Simulation summary

trigonal Al1 Bi1 O6 Te1 (P312) | HSE06 | calculated Eg (direct): 4.01 eV
monoclinic Co3 Li2 O6 (Cc) | Boltzmann equation in r²SCAN+U+rVV10 (remark: without scattering by spins) | lattice thermal conductivity along the least conductive direction at 300 K (BTE, r2SCAN+U): 3.25 W m⁻¹ K⁻¹ | ratio of κph along the most conductive direction to that along the least conductive (300 K, Boltzmann equation, r²SCAN+U): 5.65 | average κL at 300 K (r2SCAN+U+vdW): 13.2 W m⁻¹ K⁻¹
monoclinic Cu2 In2 S1 Te3 (C2) | a fit to the RPA's screening (on r²SCAN's bands) | reciprocal screening length: 1.18 Å⁻¹
monoclinic S5 Sc4 Se1 (Cm) | r2SCAN | net spin moment: 0.00 μB/atom
orthorhombic Be1 Hf3 N1 (Cmcm) | the Boltzmann equation for a metal (on r²SCAN's electron-phonon coupling, with PBEsol's spin-orbit correction) | conduction-electron mean free path at 300 K calculated with r2SCAN plus any correction for spin-orbit interaction: 2.9 nm | phonon-limited electrical resistivity at 300 K: 55.53 μΩ cm | r2SCAN resistivity of a square wire of width 8 nm at 300 K, including any spin-orbit correction: 36.8 μΩ cm | r2SCAN Drude scattering time τ of electrons at 300 K, including any SOC correction: 6.5 fs | resistivity anisotropy ρ_max/ρ_min (r2SCAN, with any spin-orbit correction): 3.10 | minimum over directions of the phonon-limited resistivity ρ at 300 K (r2SCAN, with SOC correction if any): 30.82 μΩ cm
Ge3Te4 (R-3m) | r2SCAN | room-temperature resistivity: 70.2 μΩ cm
tetragonal Mg1 Ru5 V4 (P4/mmm) | G0W0 from r²SCAN | G0W0 electron lifetime at 2 eV: 2.4 fs | electron inelastic mean free path λ at 2 eV in the G0W0 approximation: 0.6 nm | electron inelastic mean free path λ at 5 eV in the G0W0 approximation: 1.1 nm | G0W0 hole lifetime at 2 eV: 11.3 fs | G0W0 hole inelastic mean free path at 2 eV: 3.52 nm
Sc3ZrN4 (Cmmm) | r2SCAN | K0: 226 GPa
orthorhombic Se3 Sn2 Tl1 (Immm) | r²SCAN+rVV10 | ωp (E ∥ a): 3.68 eV | ωp (E ∥ b): 5.08 eV | plasma frequency ωp along c: 3.67 eV | intraband plasma frequency maximised over crystal directions: 5.08 eV
tetragonal As4 Ge1 Hg1 In2 (I-42m), temperature: 300, grain: 20, mass of: Hg, mass: 112.4 | Boltzmann equation in r²SCAN+rVV10, with Hg's mass set to 112.4 | mean phonon Γ/ω at 300 K (r2SCAN BTE, atomic mass of one species altered): 1.87 % | wave-like tunneling fraction of the lattice thermal conductivity at 300 K from the Boltzmann transport equation in r2SCAN with the mass of one element altered: 2.18 % | four-phonon contribution to the total scattering rate of heat-carrying phonons at 300 K with one element's mass modified (BTE, r2SCAN): 25.4 % | Λ50 at 300 K (phonon BTE, r2SCAN, mass of one element changed): 117.9 nm
tetragonal In1 S3 Sc1 (I41/amd) | r2SCAN | V/N: 23.4 Å3/atom
tetragonal Cs2 Cu2 Se4 Ti1 (P42/mcm) | r²SCAN+rVV10 | heat of formation: -1.15 eV atom⁻¹